Calculated properties

We ran HSE06 on the B_Si–C_Si center in beta-trisilicon tetranitride (P63/m) (spin-polarized, total moment 1 μB at charge state 0 and 0 μB at charge state -1, not the lowest-energy structure but a metastable one at charge state 0) (remark: the pair isn't bound at some charges) and found that its acceptor ionization energy (-/0) is 0.82 eV and its (-/0) CTL below the CBM is 4.95 eV.